DFT results

Task: estimate the r2SCAN with HSE06 band edges result for substitutional platinum on the silicon site in zircon-type hafnium silicate.
Answer: zero phonon line (electron capture at charge 0) 3.93 eV, relaxation energy (electron capture at charge 0) 1.41 eV, mean phonon energy (electron capture at charge 0) 58 meV, lower bound on the Huang Rhys factor (electron capture at charge 0) 24.2, classical barrier to nonradiative capture (electron capture at charge 0) 1.13 eV and emission width at 300 K (electron capture at charge 0) 0.75 eV

Q: What does DD-RSH-CAM give for carbon in an interstitial position in AlInP<sub>2</sub> [P-4m2] (remark: a lower state may be missing; this method missed its lab check on levels)?
A: The zero phonon line (hole capture at charge 0) is 1.21 eV and the relaxation energy (hole capture at charge 0) is 1.01 eV.

Task: estimate the DD-RSH-CAM result for interstitial Co in gamma-InSe [R3m] (remark: a lower state may be missing; this method missed its lab check on levels).
Answer: zero phonon line (hole capture at charge +1) 1.05 eV, relaxation energy (hole capture at charge +1) 0.19 eV, emission peak if radiative (hole capture at charge +1) 0.86 eV and emission width at 300 K (hole capture at charge +1) 0.24 eV

Task: estimate the r2SCAN with HSE06 band edges result for substitutional lead on the silicon site in silicon carbodiimide nitride [Aea2] (remark: a charge may not be stable).
Answer: zero phonon line (electron capture at charge -1) 3.25 eV, relaxation energy (electron capture at charge -1) 1.10 eV, mean phonon energy (electron capture at charge -1) 82 meV, classical barrier to nonradiative capture (electron capture at charge -1) 1.04 eV and emission width at 300 K (electron capture at charge -1) 0.74 eV

Task: estimate the DD-RSH-CAM result for substitutional bismuth on the aluminum site in AlGaSb<sub>2</sub> [P-4m2] (chemically ordered alloy).
Answer: zero phonon line (hole capture at charge 0) 0.60 eV, relaxation energy (hole capture at charge 0) 0.08 eV, emission peak if radiative (hole capture at charge 0) 0.52 eV and emission width at 300 K (hole capture at charge 0) 0.15 eV

Q: What does HSE06 give for Zr on In's site in InAl3P4 [P-43m] (an ordered alloy) (remark: this method missed its lab check on levels)?
A: The zero phonon line (hole capture at charge 0) is 1.71 eV, the relaxation energy (hole capture at charge 0) is 0.15 eV, the mean phonon energy (hole capture at charge 0) is 44 meV, the lower bound on the Huang Rhys factor (hole capture at charge 0) is 3.3, the classical barrier to nonradiative capture (hole capture at charge 0) is 4.09 eV and the emission peak if radiative (hole capture at charge 0) is 1.56 eV.

Q: What does DD-RSH-CAM give for substitutional silver on the lithium site in ferroelectric lithium tantalate (remark: a charge may not be stable)?
A: The zero phonon line (electron capture at charge +1) is 4.29 eV, the relaxation energy (electron capture at charge +1) is 1.51 eV, the mean phonon energy (electron capture at charge +1) is 57 meV, the lower bound on the Huang Rhys factor (electron capture at charge +1) is 26.3, the classical barrier to nonradiative capture (electron capture at charge +1) is 1.28 eV and the emission peak if radiative (electron capture at charge +1) is 2.78 eV.

Q: What does r2SCAN+rVV10 with HSE06 band edges give for substitutional tin on the cadmium site in CdMg<sub>3</sub>Te<sub>4</sub> [P-43m] (chemically ordered alloy)?
A: The zero phonon line (electron capture at charge +1) is 1.46 eV, the relaxation energy (electron capture at charge +1) is 0.31 eV, the mean phonon energy (electron capture at charge +1) is 22 meV, the lower bound on the Huang Rhys factor (electron capture at charge +1) is 13.9, the classical barrier to nonradiative capture (electron capture at charge +1) is 1.07 eV and the emission width at 300 K (electron capture at charge +1) is 0.31 eV.

Task: estimate the r2SCAN with HSE06 band edges result for Au on Zn's site in MgZnO2 [Pmc21] (an ordered alloy) (remark: this method missed its lab check on levels).
Answer: zero phonon line (hole capture at charge -1) 2.22 eV, relaxation energy (hole capture at charge -1) 0.68 eV and classical barrier to nonradiative capture (hole capture at charge -1) 0.87 eV

Q: What does DD-RSH-CAM give for substitutional gold on the gallium site in AlGa<sub>7</sub>As<sub>8</sub> [F-43m] (chemically ordered alloy, 4a site, 4 As neighbors, mean bond length 2.46 Å) (remark: may be too deep)?
A: The zero phonon line (hole capture at charge -2) is 0.93 eV, the relaxation energy (hole capture at charge -2) is 0.12 eV, the mean phonon energy (hole capture at charge -2) is 24 meV, the lower bound on the Huang Rhys factor (hole capture at charge -2) is 5.1, the classical barrier to nonradiative capture (hole capture at charge -2) is 1.32 eV and the emission peak if radiative (hole capture at charge -2) is 0.81 eV.

Task: estimate the r2SCAN with HSE06 band edges result for substitutional platinum on the gallium site in Al<sub>7</sub>GaN<sub>8</sub> [Cm] (chemically ordered alloy).
Answer: zero phonon line (hole capture at charge -1) 2.99 eV, relaxation energy (hole capture at charge -1) 0.72 eV, mean phonon energy (hole capture at charge -1) 61 meV, classical barrier to nonradiative capture (hole capture at charge -1) 1.79 eV and emission width at 300 K (hole capture at charge -1) 0.54 eV

Task: estimate the DD-RSH-CAM result for nitrogen in an interstitial position in Al<sub>3</sub>GaP<sub>4</sub> [P-43m] (chemically ordered alloy) (remark: a lower state may be missing; this method missed its lab check on levels).
Answer: zero phonon line (hole capture at charge -1) 1.60 eV, relaxation energy (hole capture at charge -1) 0.58 eV, mean phonon energy (hole capture at charge -1) 55 meV, lower bound on the Huang Rhys factor (hole capture at charge -1) 10.7, classical barrier to nonradiative capture (hole capture at charge -1) 0.44 eV and emission peak if radiative (hole capture at charge -1) 1.02 eV